{"compound": "trigonal Pt₂TiSe₆", "space_group": "P3̄m1", "method": "PBE+D3(BJ)", "volume [Å³/atom]": 20.5}
{"compound": "trigonal magnesium silicon nitride", "space_group": "P3m1", "method": "DFT (r2SCAN)", "volume [Å³/atom]": 10.8}